GdAu2Pb [Fm-3m] by PET-OMat-S (machine-learned potential) => bulk modulus B 78 GPa
SrCu2O2 [I4_1/amd], +1% biaxial strain in the (110) plane by PET-OMAD-S (machine-learned potential) => energy relative to the unstrained structure 1.046 meV/atom, avg. in-plane stress (+ = tension) 1.207 GPa
CdZn5Te6 [P3m1] by r2SCAN => calculated Eg^dir 1.449 eV
SNF [P-421c], at 1 GPa by rev-vdW-DF2 => median of the energy distribution of optical transitions 7.721 eV
C4H12F4O2Te2Pb2 [P-1], at 4.5 GPa by r2SCAN+rVV10 => calculated band gap Eg 3.30 eV
PtNi2Ga [I-4m2], at 10 GPa by PBEsol => volume per atom 11.8 Å3/atom
Ti4O5 [I4/m] by PBEsol => density of states within about 0.2 eV of the Fermi energy 0.431 states/eV per atom
LiCu2SbS4 [I-42m] by N12 => hole effective mass mh* harmonically averaged over directions 0.438 mₑ